- CsAgHfTeSe2 [Cmcm], neutral point defect Vac_Ag: r²SCAN+rVV10 change of the net moment by a vacancy 0.00 μB
- titanium tin oxide (Ti4SnO10) [P-1], neutral point defect Vac_O: r²SCAN change of the net moment by a vacancy 0.00 μB
- KNiH9C2O10 [P-1], neutral point defect Vac_O: r²SCAN+U change of the net moment by a vacancy 0.00 μB
- LiSr2BiSe [P63/mmc], neutral Se vacancy: r²SCAN change of the net moment by a vacancy 0.00 μB
- Cu2ZnSnTe3Se [Cm], neutral point defect Vac_Zn: r²SCAN+rVV10 change of the net moment by a vacancy 0.00 μB
- tin molybdenum oxide (SnMo2O8) [P-3m1], neutral point defect Vac_O: r²SCAN change of the net moment by a vacancy 0.00 μB
- CaCoN [P42/mmc], neutral N vacancy: r²SCAN change of the net moment by a vacancy 0.00 μB
- nickel hafnium sulfide (NiHf3S6) [Pnma], neutral point defect Vac_S: r²SCAN change of the net moment by a vacancy 0.00 μB
- ZnIn6Al2SnN10 [P1], neutral point defect Vac_N: r²SCAN change of the net moment by a vacancy 0.00 μB
- Zr3BN [Cmcm], neutral N vacancy: r²SCAN change of the net moment by a vacancy 0.00 μB
- zinc-blende ZnSe [F-43m], neutral Zn vacancy: r²SCAN+rVV10 change of the net moment by a vacancy 0.00 μB
- CuCrO4 [Cmcm], neutral O vacancy: r²SCAN change of the net moment by a vacancy 1.61 μB
- calcium platinum oxide (Ca3PtO6) [R-3], neutral point defect Vac_O: r²SCAN change of the net moment by a vacancy -2 μB
- cobalt nickel silicide (CoNi7Si8) [P-1], neutral point defect Vac_Ni: r²SCAN change of the net moment by a vacancy 0.00 μB
- RbBa7Sc4Nb4O24 [P-43m], neutral point defect Vac_O: r²SCAN change of the net moment by a vacancy 0.00 μB
- ordered Cd1.5Zn3.5Cl8 [P-1], neutral point defect Vac_Cd: r²SCAN+rVV10 change of the net moment by a vacancy 0.00 μB
- KCuS [Pnma], neutral Cu vacancy: r²SCAN change of the net moment by a vacancy 0.89 μB
- nickel thorium oxide (NiTh5O8) [P-3m1], neutral point defect Vac_O: r²SCAN change of the net moment by a vacancy -1.25 μB
- SrPd5 [P6/mmm], neutral Pd vacancy: r²SCAN change of the net moment by a vacancy 0.00 μB
- CdSiO3 [P-1], neutral O vacancy: r²SCAN change of the net moment by a vacancy 0.00 μB
- Nd2GeS [C2/c], neutral point defect Vac_S: r²SCAN+rVV10 (remark: 4f moments left out) change of the net moment by a vacancy 0.00 μB
- scandium hafnium nitride (ScHfN2) [R-3m], neutral point defect Vac_N: r²SCAN change of the net moment by a vacancy 0.00 μB
- Li2UN2 [P-3m1], neutral N vacancy: r²SCAN+D4 change of the net moment by a vacancy 1.44 μB
- Hf3SiN [Cmcm], neutral point defect Vac_N: r²SCAN change of the net moment by a vacancy 0.00 μB
- MoNiPd intermetallic [Pmmn], neutral point defect Vac_Ni: r²SCAN change of the net moment by a vacancy 0.00 μB
- Co3Sc2Si3O12 [Ia-3d], neutral O vacancy: r²SCAN+U change of the net moment by a vacancy 0.00 μB
- BiAlB2O6 [C2/c], neutral point defect Vac_O: r²SCAN change of the net moment by a vacancy 0.00 μB
- KTl3Cr2V2Cl10F2 [P1], neutral point defect Va_V: r²SCAN change of the net moment by a vacancy 4.27 μB
- scandium titanium vanadium oxide (ScTi2VO6) [R3], neutral point defect Va_O: r²SCAN change of the net moment by a vacancy 0.00 μB
- GdNi3 intermetallic [P3m1], neutral point defect Vac_Ni: r²SCAN change of the net moment by a vacancy 0.98 μB
- magnesium hafnium nitride (MgHf5N6) [C2/m], neutral point defect Vac_N: r²SCAN change of the net moment by a vacancy 0.00 μB
- yttrium cobalt osmium silicide (Y2CoOs3Si4) [P4_2/nnm], neutral point defect Vac_Y: r²SCAN change of the net moment by a vacancy 0.00 μB